crystal; symmetry; functional; Eg^dir − Eg (DD-r2SCANH) [eV]
CH2; Pnma, #62; DD-r2SCANH; 0.00